First-principles data

| crystal | symmetry | system | theory | remark | result | measured |
|---|---|---|---|---|---|---|
| cubic BaSrZrTiO6 | F-43m, #216 | - | PBEsol | - | density 5.773 g/cm³; mean distance to the nearest neighbour 2.155 Å; lattice constant a 8.089 Å; mean distance from Ti to its 6 nearest neighbours 1.964 Å; mean distance from Zr to its 6 nearest neighbours 2.081 Å | - |
| willemite-II Si3N4 | I-43d, #220 | neutral O in an interstitial position (O(i)), periodic cell with 56 atoms | GFN1-xTB (tight binding) | - | calculated widest gap near the Fermi level 4.183 eV; calculated gap between filled and empty levels 4.183 eV | undoped Si3N4 (amorphous): band gap 5.0 eV (approximate value) |
| AlN | - | (10-10)-cut slab, thickness ≈ 8 Å | r²SCAN | - | electron affinity 2.79 eV | - |
| CuAu-I GaAlAs2 | - | neutral Cu in an interstitial position (Cu(i)), 32-atom host supercell, chemical potentials taken from the elemental phases | MACE-MPA-0+D3(BJ) (machine-learned potential) | - | defect formation energy 1.20 eV | - |
| tetragonal SnF4 | I4/mmm, #139 | 2D form, thickness 1 layer | HSE06@PBE | - | electron affinity 5.95 eV | - |
| rhombohedral Pt3Se4S2 | R3, #146 | - | r2SCAN+D3(BJ)-ATM | doubtful: it relaxed to a cell whose proportions differ from the given one's by over 8% | volume 20.7 Å³/atom | - |
| CdZnTe2 | I-42d | (110) surface, 11.1 Å film | PET-OMAD-S (machine-learned potential) | - | surface energy 0.29 J/m2 | - |
| (100) tetragonal In2GaP3 surface | I-4m2, #119 | 6.1 Å thick | HSE06@PBE | - | electron affinity 4.43 eV | - |
| wurtzite CuH | - | neutral O in an interstitial position (O(i)), 48-atom simulation cell, Cu-rich chemical potentials | PBEsol | - | defect formation energy -1.11 eV | - |
| (001) monoclinic Ni3Sn4 surface | C2/m, #12 | 5.0 Å thick | r²SCAN | - | work function 4.43 eV | - |
| orthorhombic Y2Sc2In2GaN7 | Imm2, #44 | - | PBE | doubtful: it includes the strain energy of another functional's geometry | energy of formation -0.87 eV/atom | - |
| fcc Ru | - | - | PBE | - | lattice constant a 3.809 Å | - |
| rhombohedral LiHg | R-3m, #166 | neutral vacant Li site (VLi), periodic cell with 32 atoms | PBEsol | - | density of states within about 0.4 eV of the Fermi level 0.331 states/eV per atom | - |
| trigonal Sn3SiGe4 | P3m1, #156 | neutral vacant Ge site (VGe) (site 3 of 4), periodic cell with 32 atoms | optB86b-vdW | - | density of states within about 0.4 eV of the Fermi level 0.218 states/eV per atom | - |
| monoclinic Cu2CdGeTe4 | C2, #5 | As-for-Te substitution (AsTe) (site 1 of 2), +0.75% biaxial strain in the (110) plane, 1/20 doping | PBEsol | - | calculated gap between filled and empty levels 0.000 eV | - |
| Cr2CGe MAX phase | P6_3/mmc, #194 | neutral H in an interstitial position (H(i)), periodic cell with 32 atoms | PBEsol | - | density of states within about 0.4 eV of the Fermi level 0.944 states/eV per atom | - |
| InAl3 | - | (0001) film, about 8 Å thick | PBE | - | work function 3.87 eV | - |
| AlAs | - | (110)-cut slab, thickness ~12 Å, Sb replacing the outermost As atoms | PBE | - | calculated smallest direct gap 1.045 eV | - |
| (100) tetragonal WPt3 surface | I4/mmm, #139 | 9.8 Å thick | PBEsol | - | density of states within about 0.2 eV of the Fermi level 0.761 states/eV per atom | - |
| schiavinatoite (BNbO4) | - | Sn-for-Nb substitution (SnNb), 1-in-6 replacement | LDA | - | lattice constant a 6.200 Å; lattice constant c 5.469 Å; mean distance from the doped site to its 8 nearest neighbours 2.109 Å; change in volume per atom 1.236 % | - |
| wurtzite BN | - | - | PBE | - | calculated band gap 5.18 eV | BN (hexagonal, P63/mmc): band gap 6.4 eV (approximate) |
| InAlN2 | P3m1 | (11-20) surface, 9.9 Å film | HSE06@PBE | - | ionization energy 6.07 eV | - |
| ZrTiO4 | P2/c | - | PET-OMat-S+D3(BJ) (machine-learned potential) | - | volume 12.9 Å³/atom | - |
| MoWSeTe3 | - | sheet | r²SCAN | doubtful: so small a gap may close between the k-points | calculated band gap 0.02 eV | - |